{"compound": "PtBeZn", "space_group": "P4/nmm, tetragonal", "method": "r2SCAN meta-GGA", "calculated bandgap energy [eV]": 0.00}
{"compound": "Sr4Zr3(CN2)10", "space_group": "P2_12_12, orthorhombic", "method": "r2SCAN meta-GGA", "formation energy from the elements [eV/atom]": -0.77}
{"compound": "KCu2S2", "space_group": "Pnma", "method": "r2SCAN+rVV10, for the best-conducting or the mean polarisation", "first plasmon energy Ep (best-conducting or mean polarisation) [eV]": 1.83}
{"compound": "Nd3AlN", "space_group": "Pm-3m, cubic", "method": "r2SCAN+rVV10", "remark": "4f moments left out", "magnetization M [μB per atom]": 0.00}